Calculated properties

a 5-atom Pt cluster on monolayer 1T-PtSe2, lowest form found, unreacted with the surface
functional: DFT-PBEsol
remark: the same calculation in r2SCAN+rVV10 missed its lab check; rests on an intact structure that is metastable against reacting with the surface
binding energy per atom relative to isolated adatoms (positive = bound): 0.88 eV
binding energy of one atom to the rest of the adsorbed cluster, relative to an isolated adatom (positive if bound): 1.44 eV
formation energy per atom with respect to bulk metal: 1.87 eV
energy required to break up into separate 3- and 2-atom clusters on the surface: 2.02 eV

a 6-atom Fe cluster on α-cristobalite SiO2(101) with 4.9 F per nm², lowest form found, unreacted with the surface
functional: rev-vdW-DF2
remark: the same calculation in r2SCAN+rVV10 missed its lab check
binding energy per atom relative to isolated adatoms (positive = bound): 2.57 eV
formation energy per atom with respect to bulk metal: 2.30 eV
energy released per atom on forming the adsorbed cluster from free gas-phase atoms (positive if exothermic): 2.73 eV

2-atom Fe cluster on Si(100)-(2×1):H with one H on each dimer atom, lowest-energy structure found, surface reactions included
functional: rev-vdW-DF2
remark: the same calculation in r2SCAN+rVV10 missed its lab check; an atom lies within the surface; the lowest form lies wholly beneath the top layer; it reacts with the surface, and a lower structure may well be missing
binding energy per atom relative to isolated adatoms (positive = bound): 0.11 eV
formation energy per atom with respect to bulk metal: 1.58 eV
energy released per atom on forming the adsorbed cluster from free gas-phase atoms (positive if exothermic): 3.46 eV

cluster of 6 Ag atoms on W(110) precovered with 0.5 ML of O at threefold sites in a (2×1) pattern, most stable configuration found, no reaction with the surface
functional: RPBE
remark: the same calculation in r2SCAN+rVV10 missed its lab check; a larger cell may hold a lower, longer shape; a cluster changed between flat and heaped in this method; the flat form isn't level
binding energy per atom relative to isolated adatoms (positive = bound): 0.01 eV
binding energy of one atom to the rest of the adsorbed cluster, relative to an isolated adatom (positive if bound): -0.14 eV
formation energy per atom with respect to bulk metal: 0.39 eV
energy released per atom on forming the adsorbed cluster from free gas-phase atoms (positive if exothermic): 1.63 eV
energy required to break up into separate 4- and 2-atom clusters on the surface: -0.21 eV
energy required to break up into separate 3- and 3-atom clusters on the surface: -0.46 eV

2-atom Zn nanocluster on adsorbate-free beta-Si3N4(0001), most stable configuration found, no reaction with the surface
functional: r²SCAN+rVV10
remark: this method missed its lab check; the intact adatom is only metastable; the surface is metastable, as it has a lower form; the flat form isn't level
binding energy per atom relative to isolated adatoms (positive = bound): -0.05 eV
binding energy of one atom to the rest of the adsorbed cluster, relative to an isolated adatom (positive if bound): -0.11 eV

clean RuAl(110) surface with an adsorbed Ti_3 cluster, most stable configuration found, no reaction with the surface
functional: RPBE
remark: the same calculation in r2SCAN+rVV10 missed its lab check
binding energy per atom relative to isolated adatoms (positive = bound): -0.23 eV
binding energy of one atom to the rest of the adsorbed cluster, relative to an isolated adatom (positive if bound): -0.46 eV
formation energy per atom with respect to bulk metal: -0.33 eV
energy released per atom on forming the adsorbed cluster from free gas-phase atoms (positive if exothermic): 5.14 eV

Sn2 adsorbed on clean wurtzite ZnO(10-10), most stable configuration found, no reaction with the surface
functional: HSE06+D3(BJ)//r²SCAN+rVV10
remark: the same calculation in r2SCAN+rVV10 missed its lab check; rests on an intact structure that is metastable against reacting with the surface
binding energy per atom relative to isolated adatoms (positive = bound): 0.61 eV
binding energy of one atom to the rest of the adsorbed cluster, relative to an isolated adatom (positive if bound): 1.21 eV

Fe_4 cluster on monolayer MoSe2, most stable configuration found, no reaction with the surface
functional: rev-vdW-DF2
remark: the same calculation in r2SCAN+rVV10 missed its lab check; rests on an intact structure that is metastable against reacting with the surface
binding energy per atom relative to isolated adatoms (positive = bound): 0.96 eV
binding energy of one atom to the rest of the adsorbed cluster, relative to an isolated adatom (positive if bound): 1.77 eV
formation energy per atom with respect to bulk metal: 2.23 eV
energy released per atom on forming the adsorbed cluster from free gas-phase atoms (positive if exothermic): 2.81 eV
energy required to break up into separate 2- and 2-atom clusters on the surface: 2.82 eV

a 2-atom In cluster on bare cubic TaN(100), distorted, lowest form found, unreacted with the surface
functional: r²SCAN+rVV10
remark: this method missed its lab check; the slab's magnetism may be an artefact; a soft, vacancy-free slab, unlike the real crystal
binding energy per atom relative to isolated adatoms (positive = bound): 0.14 eV
binding energy of one atom to the rest of the adsorbed cluster, relative to an isolated adatom (positive if bound): 0.27 eV
energy released per atom on forming the adsorbed cluster from free gas-phase atoms (positive if exothermic): 2.60 eV

cluster of 6 Zn atoms on adsorbate-free Ge(100) in the p(2×2) buckled-dimer reconstruction, most stable configuration found, no reaction with the surface
functional: HSE06+D3(BJ)//r²SCAN+rVV10
remark: the same calculation in r2SCAN+rVV10 missed its lab check
binding energy per atom relative to isolated adatoms (positive = bound): 0.33 eV
energy released per atom on forming the adsorbed cluster from free gas-phase atoms (positive if exothermic): 1.42 eV
energy required to break up into separate 4- and 2-atom clusters on the surface: 0.91 eV

5-atom Nb cluster on Ru(0001) covered by a full monolayer of H in fcc hollow sites, most stable configuration found, no reaction with the surface
functional: RPBE
remark: the same calculation in r2SCAN+rVV10 missed its lab check; a larger cell may hold a lower, longer shape; rests on an intact structure that is metastable against reacting with the surface
binding energy per atom relative to isolated adatoms (positive = bound): 0.22 eV
binding energy of one atom to the rest of the adsorbed cluster, relative to an isolated adatom (positive if bound): 0.21 eV
formation energy per atom with respect to bulk metal: 1.41 eV
energy released per atom on forming the adsorbed cluster from free gas-phase atoms (positive if exothermic): 4.98 eV
energy required to break up into separate 3- and 2-atom clusters on the surface: 1.28 eV

Fe_3 on clean tetragonal W2N(001) (β-Mo2N structure), lowest-energy structure found, surface reactions included
functional: r²SCAN+rVV10
remark: this method missed its lab check; it reacts with the surface, and a lower structure may well be missing; the slab's magnetism may be an artefact; its magnetic state differs between methods; the surface is metastable, as it has a lower form
binding energy per atom relative to isolated adatoms (positive = bound): 0.04 eV
formation energy per atom with respect to bulk metal: -0.08 eV
energy released per atom on forming the adsorbed cluster from free gas-phase atoms (positive if exothermic): 4.97 eV

3-atom Au nanocluster on bare Si-Co-Si-terminated CoSi2(111), most stable configuration found, no reaction with the surface
functional: RPBE
remark: the same calculation in r2SCAN+rVV10 missed its lab check
binding energy per atom relative to isolated adatoms (positive = bound): -0.30 eV
binding energy of one atom to the rest of the adsorbed cluster, relative to an isolated adatom (positive if bound): -0.40 eV
formation energy per atom with respect to bulk metal: -0.15 eV
energy released per atom on forming the adsorbed cluster from free gas-phase atoms (positive if exothermic): 2.61 eV

a 2-atom Ta cluster on Pt(111), lowest form found, unreacted with the surface
functional: r²SCAN+rVV10
remark: this method missed its lab check; the program warned about an electronic state
binding energy per atom relative to isolated adatoms (positive = bound): -0.48 eV
binding energy of one atom to the rest of the adsorbed cluster, relative to an isolated adatom (positive if bound): -0.96 eV
formation energy per atom with respect to bulk metal: 0.47 eV
energy released per atom on forming the adsorbed cluster from free gas-phase atoms (positive if exothermic): 7.83 eV

a 4-atom Mn cluster on monolayer WS2, lowest form found, unreacted with the surface
functional: rev-vdW-DF2
remark: the same calculation in r2SCAN+rVV10 missed its lab check
binding energy per atom relative to isolated adatoms (positive = bound): 0.96 eV

a 4-atom Re cluster on bare WC(0001), ending in W, lowest form found, unreacted with the surface
functional: RPBE
remark: the same calculation in r2SCAN+rVV10 missed its lab check
binding energy per atom relative to isolated adatoms (positive = bound): 0.28 eV
binding energy of one atom to the rest of the adsorbed cluster, relative to an isolated adatom (positive if bound): 0.85 eV
formation energy per atom with respect to bulk metal: 1.15 eV
energy released per atom on forming the adsorbed cluster from free gas-phase atoms (positive if exothermic): 5.90 eV
energy required to break up into separate 2- and 2-atom clusters on the surface: 1.42 eV

cluster of 3 molybdenum atoms on hydroxylated monoclinic HfO2(-111) with 2.3 terminal OH per nm² and 2.3 bridging OH per nm², most stable configuration found, no reaction with the surface
functional: r²SCAN+rVV10
remark: this method missed its lab check; the intact adatom is only metastable
binding energy per atom relative to isolated adatoms (positive = bound): 1.61 eV
binding energy of one atom to the rest of the adsorbed cluster, relative to an isolated adatom (positive if bound): 2.43 eV

a 5-atom Re cluster on bare MgO(100), lowest form found, unreacted with the surface
functional: rev-vdW-DF2
remark: the same calculation in r2SCAN+rVV10 missed its lab check
binding energy per atom relative to isolated adatoms (positive = bound): 3.60 eV
binding energy of one atom to the rest of the adsorbed cluster, relative to an isolated adatom (positive if bound): 4.76 eV
formation energy per atom with respect to bulk metal: 3.53 eV
energy released per atom on forming the adsorbed cluster from free gas-phase atoms (positive if exothermic): 4.55 eV
energy required to break up into separate 3- and 2-atom clusters on the surface: 5.86 eV

cluster of 2 In atoms on Mo(110) precovered with 0.5 ML of O at threefold sites in a (2×1) pattern, most stable configuration found, no reaction with the surface
functional: RPBE
remark: the same calculation in r2SCAN+rVV10 missed its lab check
binding energy per atom relative to isolated adatoms (positive = bound): 0.02 eV
binding energy of one atom to the rest of the adsorbed cluster, relative to an isolated adatom (positive if bound): 0.03 eV
energy released per atom on forming the adsorbed cluster from free gas-phase atoms (positive if exothermic): 2.06 eV

Re_5 cluster on monolayer MoTe2, most stable configuration found, no reaction with the surface
functional: DFT-PBEsol
remark: the same calculation in r2SCAN+rVV10 missed its lab check; an atom lies within the surface; includes the cost of raising sunken adatoms to the surface; rests on an intact structure that is metastable against reacting with the surface
binding energy per atom relative to isolated adatoms (positive = bound): 0.02 eV
binding energy of one atom to the rest of the adsorbed cluster, relative to an isolated adatom (positive if bound): 1.14 eV

adsorbed rhodium cluster of 5 atoms on clean monoclinic WO3(001), most stable configuration found, no reaction with the surface
functional: r²SCAN+rVV10
remark: this method missed its lab check; the program warned about an electronic state
binding energy per atom relative to isolated adatoms (positive = bound): 0.41 eV
binding energy of one atom to the rest of the adsorbed cluster, relative to an isolated adatom (positive if bound): 1.34 eV
formation energy per atom with respect to bulk metal: 1.89 eV
energy released per atom on forming the adsorbed cluster from free gas-phase atoms (positive if exothermic): 3.90 eV
energy required to break up into separate 3- and 2-atom clusters on the surface: 2.48 eV

clean GaN(10-10) surface with an adsorbed Zn_6 cluster, most stable configuration found, no reaction with the surface
functional: DFT-PBEsol
remark: the same calculation in r2SCAN+rVV10 missed its lab check; a larger cell may hold a lower, longer shape
binding energy per atom relative to isolated adatoms (positive = bound): 0.24 eV
binding energy of one atom to the rest of the adsorbed cluster, relative to an isolated adatom (positive if bound): 0.03 eV
formation energy per atom with respect to bulk metal: 0.32 eV
energy released per atom on forming the adsorbed cluster from free gas-phase atoms (positive if exothermic): 1.26 eV
energy required to break up into separate 4- and 2-atom clusters on the surface: 0.75 eV
energy required to break up into separate 3- and 3-atom clusters on the surface: 1.03 eV

a 4-atom Fe cluster on TiN(111), with a full layer of F in the places of the next N, lowest form found, unreacted with the surface
functional: r²SCAN+rVV10
remark: this method missed its lab check; rests on an intact structure that is metastable against reacting with the surface; an idealized termination
binding energy per atom relative to isolated adatoms (positive = bound): 1.48 eV
binding energy of one atom to the rest of the adsorbed cluster, relative to an isolated adatom (positive if bound): 2.56 eV
formation energy per atom with respect to bulk metal: 2.83 eV
energy released per atom on forming the adsorbed cluster from free gas-phase atoms (positive if exothermic): 2.05 eV
energy required to break up into separate 2- and 2-atom clusters on the surface: 3.48 eV

clean InP(110) surface with an adsorbed Ir_2 cluster, lowest-energy structure found, surface reactions included
functional: HSE06+D3(BJ)//r²SCAN+rVV10
remark: the same calculation in r2SCAN+rVV10 missed its lab check; an atom lies within the surface; it reacts with the surface, and a lower structure may well be missing
binding energy per atom relative to isolated adatoms (positive = bound): 0.54 eV

a 2-atom Re cluster on Cu(100), lowest form found, unreacted with the surface
functional: DFT-PBEsol
remark: the same calculation in r2SCAN+rVV10 missed its lab check
binding energy per atom relative to isolated adatoms (positive = bound): 1.58 eV
binding energy of one atom to the rest of the adsorbed cluster, relative to an isolated adatom (positive if bound): 3.16 eV
formation energy per atom with respect to bulk metal: 3.25 eV
energy released per atom on forming the adsorbed cluster from free gas-phase atoms (positive if exothermic): 5.53 eV

5-atom rhenium cluster on the (110) surface of tantalum, most stable configuration found, no reaction with the surface
functional: r²SCAN+rVV10
remark: this method missed its lab check
binding energy per atom relative to isolated adatoms (positive = bound): 0.20 eV
formation energy per atom with respect to bulk metal: 0.76 eV
energy released per atom on forming the adsorbed cluster from free gas-phase atoms (positive if exothermic): 7.20 eV
energy required to break up into separate 3- and 2-atom clusters on the surface: 0.98 eV

clean RuO2(110) surface with an adsorbed Pd_4 cluster, most stable configuration found, no reaction with the surface
functional: DFT-PBEsol
remark: the same calculation in r2SCAN+rVV10 missed its lab check; the slab's magnetism may be an artefact
binding energy per atom relative to isolated adatoms (positive = bound): 0.82 eV
binding energy of one atom to the rest of the adsorbed cluster, relative to an isolated adatom (positive if bound): 1.54 eV
formation energy per atom with respect to bulk metal: 1.12 eV
energy released per atom on forming the adsorbed cluster from free gas-phase atoms (positive if exothermic): 3.33 eV
energy required to break up into separate 2- and 2-atom clusters on the surface: 1.88 eV

Ti_4 cluster on monolayer MoS2, most stable configuration found, no reaction with the surface
functional: HSE06+D3(BJ)//r²SCAN+rVV10
remark: the same calculation in r2SCAN+rVV10 missed its lab check; the intact adatom is only metastable; rests on an intact structure that is metastable against reacting with the surface
binding energy per atom relative to isolated adatoms (positive = bound): 0.90 eV

clean TiC(100) surface with an adsorbed Mg_2 cluster, most stable configuration found, no reaction with the surface
functional: DFT-PBEsol
remark: the same calculation in r2SCAN+rVV10 missed its lab check
binding energy per atom relative to isolated adatoms (positive = bound): 0.36 eV
binding energy of one atom to the rest of the adsorbed cluster, relative to an isolated adatom (positive if bound): 0.71 eV
formation energy per atom with respect to bulk metal: 0.38 eV
energy released per atom on forming the adsorbed cluster from free gas-phase atoms (positive if exothermic): 1.33 eV

2-atom zinc cluster on the (111) surface of silver, most stable configuration found, no reaction with the surface
functional: r²SCAN+rVV10
remark: this method missed its lab check
binding energy per atom relative to isolated adatoms (positive = bound): 0.07 eV
binding energy of one atom to the rest of the adsorbed cluster, relative to an isolated adatom (positive if bound): 0.14 eV
formation energy per atom with respect to bulk metal: 0.54 eV
energy released per atom on forming the adsorbed cluster from free gas-phase atoms (positive if exothermic): 1.15 eV